ordered Rb0.5Na0.5BeP [P4mm]
functional: r2SCAN meta-GGA
electron effective mass: 0.30 m_0

CuAgCdSiSe2Te2 [P1]
functional: DFT-LDA
remark: doubtful: the gap is so narrow that the bands may be inverted
electron effective mass: 0.05 m_0

NaAlP2Se4S2 [P1]
functional: r2SCAN+D3(BJ)
electron effective mass: 0.42 m_0

Pb6CdS7 [I4/mmm]
functional: r2SCAN+rVV10
electron effective mass: 0.26 m_0

LaPtBiO6 [P312]
functional: vdW-DF-cx
electron effective mass: 0.98 m_0

CaMgBiCl [R-3m]
functional: r2SCAN+D3(BJ)
electron effective mass: 0.35 m_0

ordered Mg0.5Zn0.25Cd0.25S [I-4]
functional: r2SCAN+D3(BJ)
electron effective mass: 0.24 m_0

NaBSiS4 [I-4]
functional: HLE16
electron effective mass: 1.06 m_0

Zn2SnS4 [I-42m]
functional: DFT (PBEsol)
electron effective mass: 0.22 m_0

RbLi2CuSe2 [I4mm]
functional: PBEsol+D3
electron effective mass: 0.33 m_0

Cs4H3F [I4/mmm]
functional: r2SCAN meta-GGA
electron effective mass: 0.55 m_0

Sn2GeSSe5 [P3m1]
functional: MS0
remark: doubtful: the gap is so narrow that the bands may be inverted
electron effective mass: 0.44 m_0

ordered VMo0.5W0.5O5 [P-4]
functional: rVV10
remark: not the ground state; doubtful: the gap is so narrow that the bands may be inverted
electron effective mass: 1.25 m_0

MgCd2Zn3Te6 [P3m1]
functional: mBEEF
electron effective mass: 0.12 m_0

ordered CsGeTe0.5Se0.5S2 [P1]
functional: DFT (PBEsol)
remark: doubtful
electron effective mass: 0.67 m_0

Ba2SrS3 [P-3m1]
functional: WC
electron effective mass: 0.40 m_0

Sc2Se3 [R-3]
functional: r2SCAN meta-GGA
electron effective mass: 1.09 m_0

K3AgBr3I [Cm]
functional: DFT (PBEsol)
electron effective mass: 0.36 m_0

MgSn3O4 [Pmm2]
functional: DFT-LDA
remark: doubtful: the gap is so narrow that the bands may be inverted
electron effective mass: 0.38 m_0

LuAlTa2O8 [P2/m]
functional: TASK
remark: doubtful
electron effective mass: 1.05 m_0

ordered Cd0.2Mg0.6Zn0.2S0.4Te0.6 [Cm]
functional: DFT (PBEsol)
electron effective mass: 0.16 m_0

Cs3ClI2 [P-3m1]
functional: r2SCAN meta-GGA
electron effective mass: 0.38 m_0

Sc5In3N8 [R-3m]
functional: DFT (PBEsol)
electron effective mass: 0.59 m_0

NaCd2GaS4 [I-42m]
functional: r2SCAN+D3(BJ)
electron effective mass: 0.21 m_0